According to vdW-DF-cx, AlBNSb (Cm) has a volume per atom of 15.9 Å³ per atom.
According to MACE-MPA-0 (machine-learned potential), TaNbCo6 (P4/mmm) has a lowest optical-branch frequency at the BZ center (negative for an imaginary mode) of 120.4 1/cm.
At the DFT (LDA) level, BaCuF4 (#36) (uniaxial [001] strain of -3%) (remark: doubtful: this method may have relaxed the cell to another structure than the given one) shows a DOS within ~0.4 eV of EF of 0.293 states/eV per atom, a strain energy per atom of 3.373 meV atom⁻¹ and an axial stress under uniaxial loading (tensile positive) of -3.011 GPa.
According to MACE-MPA-0 (machine-learned potential), VRuN2 (#174) has a volume per atom of 9.8 Å³ per atom.
According to DFT (LDA), MnI2 (#12) (remark: doubtful: it includes the strain energy of another functional's geometry) has a formation energy per atom of -0.50 eV per atom. Experiment gives MnI2 (P-3m1) a formation enthalpy of -59.3 kcal/mol (298 K).
At the GLLB-SC level, InGaAl2O6 (#8) (uniaxial [001] strain of +1.5%) shows a CBM effective mass of 0.36 m₀.
At the MACE-MPA-0 (machine-learned potential) level, MgCd2S2Se (P3m1) (-2.4% biaxial strain in the (11-20) plane, other dimensions held) shows a lowest optical-branch frequency at the BZ center (negative for an imaginary mode) of 23.77 1/cm.
At the PET-OMAD-S (machine-learned potential) level, Ta6HfC7 (#71) shows a bulk modulus K of 296 GPa.
According to DFT-PBE, Zn4S3Te (P3m1) has a calculated smallest direct gap of 0.320 eV.
At the hybrid DFT (HSE06) level, AlBNAs (#187) (lattice fixed to that of AlBNP) shows a calculated smallest direct gap of 1.173 eV.
At the DFT-PBEsol level, AgCu2Sn (P-6m2) (-0.8% biaxial strain in the (0001) plane) shows a DOS within ~0.2 eV of EF of 0.416 states/eV per atom, a ⟨vF⟩ of 9.537 10⁵ m/s, a strain energy per atom of 1.238 meV atom⁻¹ and a ⟨σ∥⟩ (tension positive) of -1.297 GPa.
According to DFT-PBEsol, PtNi2 (#139) has a volume per atom of 12.1 Å³ per atom.
According to DFT-PBEsol, NiGe2 (#164) has a density of 7.661 g/cm^3, a mean nearest-neighbour distance of 2.404 angstrom, an a of 3.069 angstrom, a cell length c of 5.420 angstrom and an average Ge-site bond length (3 nearest neighbors) of 2.404 angstrom.
At the optB88-vdW level, SnMoS4 (#187) shows a formation energy per atom of -0.68 eV per atom.
At the DFT-PBE level, BaMn6Ni3P5 (P63/mmc) shows a formation energy per atom of -0.54 eV per atom.
At the DFT-PBE level, NaLi2Bi3S6 (C2/m) (+3% biaxial strain in the (010) plane) (remark: without LO-TO splitting) shows a highest phonon wavenumber at q = 0 (without LO–TO splitting) of 247 1/cm.
At the DFT-PBEsol level, W3Nb (#221) shows a volume per atom of 16.5 Å³ per atom.
At the DFT-PBE level, tetragonal BiOCl shows a calculated smallest direct gap of 2.981 eV. Measurements on BiOCl (P4/nmm) find a smallest direct gap of 3.5 eV (298 K, optical absorption).
At the SevenNet-l3i5+D3(BJ) (machine-learned potential) level, 6H-ZnS (P63mc starting geometry (form 2)) shows a formation energy per atom of -0.88 eV per atom. Experiment gives ZnS (phase not stated) a formation enthalpy of -206 kJ/mol (298 K).
According to MACE-MPA-0+D3(BJ) (machine-learned potential), NaLaHf2O6 (P4/mmm) has a formation energy per atom of -3.49 eV per atom.
At the LDA+SOC level, MoN (P-6m2) (on the lattice of NbN) shows a DOS within ~0.2 eV of EF of 0.628 states/eV per atom and a ⟨vF⟩ of 5.417 10⁵ m/s.
According to rev-vdW-DF2, PtPdSe2S2 (#2) (uniaxial [001] strain of -1%) (remark: doubtful: the gap is so narrow that the bands may be inverted) has a CBM effective mass of 0.80 m₀.
According to DFT (r2SCAN), Y3AlN4 (Pm) has a bulk modulus K of 129 GPa.
At the GW (G0W0@PBEsol) level, ZrHfO4 (#115) ((001) plane strained biaxially by +2%, remaining dimensions unchanged) shows a calculated smallest direct gap of 5.702 eV.
According to PET-OMAD-S+D3(BJ) (machine-learned potential), MgCd2ZnS4 (#82) has a bulk modulus K of 67 GPa.
At the DFT (r2SCAN) level, KNbO3 (#221) (under uniaxial strain of +2.4% in the [111] direction, other dimensions fixed) shows a strain energy per atom of 6.761 meV atom⁻¹ and an axial stress under uniaxial loading (tensile positive) of 7.558 GPa.
According to DFT-PBEsol, ZrTiNb4N6 (#5) ((001) in-plane biaxial strain of +0.8%) has a DOS within ~0.4 eV of EF of 0.410 states/eV per atom, a strain energy per atom of 1.933 meV atom⁻¹ and a ⟨σ∥⟩ (tension positive) of 3.608 GPa.
According to DFT-PBE, ZrPt2CoSi4 (#6) has a density of 8.988 g/cm^3, a mean nearest-neighbour distance of 2.402 angstrom, an a of 6.075 angstrom, a unit cell dimension b of 3.203 angstrom, a cell length c of 6.358 angstrom and a conventional-cell β of 102.9 deg.
At the PET-OMAD-S (machine-learned potential) level, Ga2Al5 (#12) shows a lowest optical-branch frequency at the BZ center (negative for an imaginary mode) of 59.55 1/cm.
According to PET-OMat-S (machine-learned potential), Cd2SeTe (#115) has a volume per atom of 33.0 Å³ per atom.
At the MACE-MPA-0+D3(BJ) (machine-learned potential) level, SbAsP2 (#1) (remark: without LO-TO splitting) shows a highest phonon wavenumber at q = 0 (without LO–TO splitting) of 275 1/cm.
According to DFT-PBEsol, NiCu3 (Cmmm) (-2.4% biaxial strain in the (100) plane) has a DOS within ~0.2 eV of EF of 0.496 states/eV per atom, a ⟨vF⟩ of 5.033 10⁵ m/s, a strain energy per atom of 12.46 meV atom⁻¹ and a ⟨σ∥⟩ (tension positive) of -7.484 GPa.